Q: What does GFN1-xTB (tight binding) give for ordered Sn$_{0.125}$Si$_{0.875}$C [P3m1] (+2.4% biaxial strain in the (0001) plane, other dimensions held)?
A: The electron effective mass is 0.70 mₑ.